m-HfO$_{2}$($\bar{1}$11) with surface chlorine in both bridging (6.9 nm⁻²) and terminal (2.3 nm⁻²) positions, reaction Mo(PhEt)2 → Mo(PhEt)* + PhEt (Mo(PhEt)2 = bis(ethylbenzene)molybdenum), simulation cell cross-section 1.31 nm² by r2SCAN+rVV10 (remark: not checked against measurements; includes the strain of a crowded layer) => reaction energy before product desorption, relative to the separated reactants 0.42 eV, reaction energy to the fully separated products, referenced to the separated reactants 1.03 eV, energy required to desorb the gaseous product 0.61 eV